First-principles data

Within DFT (PBEsol), ordered SnMgSe0.5Te1.5 [R-3m] is found to have an enthalpy of formation of -0.61 eV per atom.
Mn2InTaO6 [R3] was studied in DFT-LDA (remark: doubtful: it includes the strain energy of another functional's geometry), where its enthalpy of formation equals -2.11 eV per atom.
Within MS2, GeTiO3 [Amm2] is found to have an enthalpy of formation of -2.31 eV per atom.
In3BAs2Sb2 [P3m1] was studied in r2SCAN meta-GGA, where its enthalpy of formation equals 0.14 eV per atom.
Within LAK, Mg4SnS2Se3 [R-3m] (remark: doubtful: it includes the strain energy of another functional's geometry) is found to have an enthalpy of formation of -1.18 eV per atom.
Zn4PbTe5 [R-3m] was studied in HSE06 hybrid DFT (remark: doubtful: it includes the strain energy of another functional's geometry), where its enthalpy of formation equals -0.29 eV per atom.
MnLiO4 [Cmcm] was studied in DFT (PBEsol), where its enthalpy of formation equals -1.53 eV per atom.
Al6NiRu3 [Amm2] was studied in PET-OMat-S (machine-learned potential), where its enthalpy of formation equals -0.64 eV per atom.